Within DFT-r2SCAN, the (110) surface plane of strontium magnesium fluoride (SrMgF₄) (P2₁, no. 4) is found to have a surface energy per unit area of 0.60 J/m^2.